Calculations on the sixth transition state in the aqueous cleavage of the Si-N bond of Si(NHSiH3)2(NH2)-NH2 (a cluster model of silicon nitride) by water (helped by H3PO4) (3 further explicit waters, etchant at 1 mol/L, associative path; at this point: Si-N breaks) with ωB97M-V/SMD//B3LYP-D4 yield a Si-N WBO (bond to leaving group) of 0.15, a q_IAO(central Si) of 1.78 e and an intrinsic atomic orbital (IAO) charge of the departing nitrogen of -0.83 e.